[the Boltzmann equation for a metal (r2SCAN, scaled by Ziman's formula, with PBEsol's spin-orbit correction)] Sb3 Sc4 Se1 (space group Cmmm, no. 65): phonon-limited electrical resistivity at 77 K from the Ziman formula = 3.07 μΩ·cm
[the Boltzmann equation for a metal (r2SCAN, scaled by Ziman's formula, with PBEsol's spin-orbit correction)] Zr4P3Te (space group P-6m2), spin-orbit: if heavy: phonon-limited electrical resistivity at 77 K from the Ziman formula = 4.34 μΩ·cm